Calculated properties

At the LDA level, the Pt/BaZrO₃ stack at a strain of −2% with BO₂ termination, Ti in the oxide's near-surface region and Ir inserted between metal and oxide shows an equivalent dead-layer thickness of 0.454 Å of SiO₂ and a work of separation per unit area of 3.89 J/m2.